First-principles data

* RuRh3 in P63/mmc: PBEsol density of states within about 0.2 eV of the Fermi level 1.372 states/eV per atom